First-principles data

DD-PBE0 on HSE06 geometries gives a B_{Si}-Al_{Si} pair in 3C-carborundum (3C polytype, charge -1, spin 1/2, about Cs symmetry, nucleus: B with 4 C at 1.69 to 1.86 Å, part of the defect, 1.69 Å from the atom with the most spin) a ¹¹B Fermi contact term A_iso of -17.4 MHz, a dipolar hyperfine coupling T of ¹¹B (A∥ = a_iso + 2T) of 2.23 MHz, a CQ(¹¹B) of 1.04 MHz and an integrated spin magnetization in the atom's Voronoi volume of 0.011 electrons.
DD-PBE0 on HSE06 geometries predicts that a V_{B}-Si_{B} pair in boron nitride (No. 216) (charge +1, spin 3/2, about Cs symmetry, nucleus: B with 4 N at 1.53 to 1.58 Å, 3.09 Å from the atom with the most spin, mean of 2 alike) has a ¹¹B Fermi contact term A_iso of -6.48 MHz, a dipolar hyperfine coupling T of ¹¹B (A∥ = a_iso + 2T) of 1.04 MHz, a CQ(¹¹B) of 0.29 MHz and an integrated spin magnetization in the atom's Voronoi volume of -0.006 electrons.